DFT results

- OH-terminated amorphous SiO2 (4.1 OH nm⁻²), band of the umbrella of CH3 bonded to O (one mode per cell) at the reacting site after the step O-H* + SiMe3(OMe) → O-SiMe2(OMe)* + CH4, in-plane cell area of 1.5 nm²: r2SCAN+rVV10 (remark: such values missed their lab check in r2SCAN+rVV10; one small patch, and a learned potential made the glass; the product may have lower forms) harmonic wavenumber 1471 cm-1
- W deposition via WBr5(g) + 5/8 Si2H6(g) → W(s) + 5/4 SiBr4(g) + 15/8 H2(g): optB88-vdW//rev-vdW-DF2 (remark: this method missed its lab check, putting depositions too far uphill) electronic reaction energy -2.64 eV, reaction free energy with each gas at 1 bar (200 °C) -3.33 eV, reaction free energy with each gas at 1 bar (300 °C) -3.46 eV, reaction free energy with each gas at 1 bar (400 °C) -3.59 eV